Q: What does r2SCAN meta-GGA give for CaLa2Fe3Ru3Ge6 in I-4m2?
A: The volume per atom is 18.1 A^3/atom.

Task: estimate the r²SCAN+rVV10 result for orthorhombic Y2Mn3P4 in Pnma.
Answer: volume per atom 20.0 A^3/atom